At the ωB97X-D3(BJ) level, gaseous Sc(OH)(OEt)2⁺ (doublet, cation of: diethoxo(hydroxo)scandium) shows a shortest centre–ligand Sc–O bond distance of 1.806 Å, a max. central atom-ligand distance d(Sc-O) of 2.155 Å, a smallest ∠(O–Sc–O) of 108 ° and a max. bond angle O-Sc-O of 123 °.